DFT results

Crystal & Space group & Case & Functional & Remark & Result \\
\hline
trigonal InPN$_{2}$ & P3m1 & nanosheet, 1-layer & LDA & - & near-Fermi-level density of states (DOS, window half-width ≈ 0.2 eV) 0.218 states/eV per atom \\
monoclinic Rh$_{2}$Al$_{9}$ (001) & P2$_{1}$/c & 13.0 Å thick layer & LDA & - & near-Fermi-level density of states (DOS, window half-width ≈ 0.2 eV) 0.357 states/eV per atom \\
monoclinic Ti$_{5}$VN$_{6}$ (100) & C2/m & 18.8 Å thick layer & LDA & - & near-Fermi-level density of states (DOS, window half-width ≈ 0.2 eV) 0.477 states/eV per atom \\
tetragonal Zr$_{3}$Ga$_{2}$ (100) & P4/mbm & 10.9 Å thick layer & PBE & - & near-Fermi-level density of states (DOS, window half-width ≈ 0.2 eV) 1.240 states/eV per atom \\
trigonal MnFeTe$_{2}$ (11-20) & P-3m1 & 4.1 Å thick layer & PBEsol & - & near-Fermi-level density of states (DOS, window half-width ≈ 0.2 eV) 1.576 states/eV per atom; spin polarisation in the vicinity of the Fermi level -14.88 %; maximum site-projected spin moment 3.453 μB \\
LaIrGe3 & I4mm & (100) surface, 6.7 Å film & r2SCAN & doubtful & near-Fermi-level density of states (DOS, window half-width ≈ 0.2 eV) 0.312 states/eV per atom \\
CoNiB & Ima2 & (010) surface, 4.9 Å film & PBE & - & near-Fermi-level density of states (DOS, window half-width ≈ 0.2 eV) 1.050 states/eV per atom; spin polarisation in the vicinity of the Fermi level -37.37 %; maximum site-projected spin moment 1.268 μB \\
tetragonal HfNbC$_{2}$ & P4/mmm & - & PBE & - & near-Fermi-level density of states (DOS, window half-width ≈ 0.2 eV) 0.303 states/eV per atom; avg. Fermi velocity v$_{F}$ 7.007 10⁵ m/s \\